Compound, Symmetry, System, Method, Result
Pt₅Cu₂Sn, Pbam, -, "r²SCAN, from the optical spectrum", free-carrier plasma energy 4.02 eV
AlTa2O6, P42/mnm, -, r²SCAN0, theoretical electronic band gap 2.52 eV
Li₂Ta₄O₁₁, R3̄c, start: r²SCAN, GW (G0W0@r²SCAN), theoretical electronic band gap 5.43 eV
SnBi₄Po₇, P3̄m1, -, optB86b-vdW, magnetic moment 0.00 μB per atom
Cr₆O₁₁, P1̄, -, r²SCAN+U, magnetic moment 0.82 μB per atom
La₅AuIn₂, Pbam, -, r2SCAN meta-GGA, crystallographic density Dx 7.25 g/cm3; formation energy ΔEcp relative to the most competing phases 34 meV/atom; cohesive energy (E_coh) 4.05 eV/atom; density of states at the Fermi level 1.09 per eV per atom
V2MoRu, F-43m, -, r2SCAN meta-GGA, shear modulus of elasticity 104 GPa; elastic modulus (E) 271 GPa
Zn₃BeSe₄, I4̄2m, -, evGW0 from r²SCAN, minimum direct band gap (evGW0) 3.55 eV
Ga₂SnTe, I4̄2d, -, HSE06 hybrid DFT, theoretical min. direct gap 0.70 eV
Sc5CS4, I4/m, -, r2SCAN meta-GGA, shear modulus of elasticity 73 GPa; elastic modulus (E) 178 GPa
Hf₂Zr₃N₄, P3̄m1, -, r2SCAN meta-GGA, magnetic moment 0.00 μB per atom
Li₂PtO₂, Immm, -, r2SCAN meta-GGA, cell volume per atom 10.4 Å3/atom